Simulation summary

Task: estimate the rev-vdW-DF2//r2SCAN+rVV10 result for tricarbonyl(1,3-cyclohexadiene)ruthenium adsorbed on a full inhibitor layer of (dimethylamino)trimethylsilane (bound by SiMe3(NMe2) + H* → SiC3H9* + C2H7N; 2.8 per nm²) on amorphous SiO2 with 4.1 OH per nm² (1.45 nm² cell) (remark: not checked against measurements; one patch of a glass that a learned potential made; the slab has a lower form).
Answer: E_ads of the molecule (negative = bound) -0.44 eV

Q: What does r2SCAN+rVV10 give for bis(ethylcyclopentadienyl)ruthenium adsorbed on a full inhibitor layer of methanethiol (bound by MeSH → CH3S* + ½ H2; 6.3 per nm²) on bare (0001) face of ruthenium (A = 1.57 nm² per cell) (remark: not checked against measurements)?
A: The E_ads of the molecule (negative = bound) is -0.68 eV.